A (11-20) slab of akimotoite (MgSiO3) in R-3, no. 148 (7.1 Å thick) was studied in LDA, where its mean distance to the closest neighbouring atom equals 1.754 angstrom, its distance between the top and bottom atomic planes of the slab equals 6.620 angstrom and its minimum nearest-neighbour distance equals 1.602 angstrom.

Within PBE+D3(BJ), a nanosheet of Fe1 Nb1 Se4 in Cm, no. 8 (3-layer slab) (remark: doubtful) is found to have a mean distance to the closest neighbouring atom of 2.440 angstrom, a thickness t measured between outermost atomic centres of 15.94 angstrom and an average interlayer distance d of 6.270 angstrom.

Within PBE, a (110) slab of B1 MgO (9.0 Å thick) is found to have a mean distance to the closest neighbouring atom of 2.046 angstrom, a distance between the top and bottom atomic planes of the slab of 7.421 angstrom and a minimum nearest-neighbour distance of 2.015 angstrom.

A (10-10) slab of rhombohedral AlF3 (5.7 Å thick) was studied in PBEsol, where its mean distance to the closest neighbouring atom equals 1.707 angstrom, its distance between the top and bottom atomic planes of the slab equals 6.579 angstrom and its minimum nearest-neighbour distance equals 1.639 angstrom.

The (0001) surface of hcp Cd in P63/mmc (13.2 Å film) was studied in PBEsol, where its mean distance to the closest neighbouring atom equals 2.994 angstrom, its distance between the top and bottom atomic planes of the slab equals 10.61 angstrom and its minimum nearest-neighbour distance equals 2.994 angstrom.

A (100) film of Fe2Co5 (about 8 Å thick ({310} on the underlying cubic axes), with Ru for the outermost Fe) was studied in PBE, where its mean distance to the closest neighbouring atom equals 2.436 angstrom, its thickness t measured between outermost atomic centres equals 7.071 angstrom and its minimum distance d_min from a substitution site to any atom in the rest of the slab equals 2.532 angstrom.

Within PBE, a (100) slab of Li3 P1 S2 Se2 in P-421m, no. 113 (6.2 Å thick) is found to have a mean distance to the closest neighbouring atom of 2.243 angstrom, a distance between the top and bottom atomic planes of the slab of 5.735 angstrom and a minimum nearest-neighbour distance of 2.037 angstrom.

Within PBEsol, a (11-20) slab of Pb5 S3 Te2 in R-3m, no. 166 (6.5 Å thick) is found to have a mean distance to the closest neighbouring atom of 2.842 angstrom, a distance between the top and bottom atomic planes of the slab of 4.564 angstrom and a minimum nearest-neighbour distance of 2.630 angstrom.

Within PBEsol, a (110) slab of C1 Nb1 in F-43m, no. 216 (10.2 Å thick) is found to have a mean distance to the closest neighbouring atom of 2.037 angstrom, a distance between the top and bottom atomic planes of the slab of 8.532 angstrom and a minimum nearest-neighbour distance of 2.005 angstrom.

Within PBE, a (010) slab of Au1 Co1 Si2 in Pmn21, no. 31 (16.4 Å thick) is found to have a mean distance to the closest neighbouring atom of 2.350 angstrom, a distance between the top and bottom atomic planes of the slab of 15.00 angstrom and a minimum nearest-neighbour distance of 2.230 angstrom.

Within r2SCAN+D3(BJ), a nanosheet of S1 Se1 W1 in Cm, no. 8 (layer number N = 1) is found to have a mean distance to the closest neighbouring atom of 2.452 angstrom, a thickness t measured between outermost atomic centres of 3.455 angstrom, a lattice parameter a of 3.237 angstrom and a lattice parameter b of 28.00 angstrom.

A (001) slab of epsilon-Ti2N in P42/mnm, no. 136 (7.6 Å thick) was studied in PBE, where its mean distance to the closest neighbouring atom equals 2.007 angstrom, its distance between the top and bottom atomic planes of the slab equals 6.036 angstrom and its minimum nearest-neighbour distance equals 1.916 angstrom.